DFT results

WC-type ZrTe was studied in PET-OMat-S (machine-learned potential) (remark: without LO-TO splitting), where its highest-frequency Γ mode without LO–TO splitting equals 208 cm-1.
Within PBEsol, ordered Ba0.75Ca0.25 [P-6m2] is found to have a mean atomic volume of 53.0 Å³ per atom.
Within PBEsol, Al2PBi [Pmc21] is found to have a bulk elastic modulus of 61 GPa.
Within HSE06, AgCuHgSiS4 [I-4] is found to have an electron effective mass m* of 0.21 mₑ.
Within r2SCAN+D3(BJ)-ATM, AlP [P42/mnm] (+1.5% biaxial strain in the (100) plane) is found to have a mean atomic volume of 21.5 Å³ per atom.
Within rVV10, HfSnSe4 [Cm] is found to have a mean atomic volume of 26.8 Å³ per atom.
Within r²SCAN, In4N3As [Pmm2] is found to have a mean atomic volume of 18.2 Å³ per atom.
Cd6S5Se [P3m1] was studied in r²SCAN, where its ρ_calc equals 4.874 g/cm3, its mean distance to the closest neighbouring atom equals 2.554 Å, its unit cell dimension a equals 4.187 Å, its lattice parameter c equals 20.50 Å and its avg. NN distance at the Cd site (4 neighbors) equals 2.564 Å.